| Compound | Symmetry | Method | Formation energy from the elements [eV/atom] | measured |
|---|---|---|---|---|
| trinickel phosphide | R3 | GGA-PBEsol | -0.41 | Ni3P (I-4): formation enthalpy = -52.57 kcal/mol, or -0.5699 eV/atom (298 K) |
| TaO2Br | Cmcm | r2SCAN+D4 | -2.53 | - |
| LuSiB3O8 | P21/c | r²SCAN | -2.95 | - |
| niobium(IV) carbide | P63/mmc | r²SCAN | -0.62 | NbC (cubic, Fm-3m): formation enthalpy = -138.1 kJ/mol (298 K) |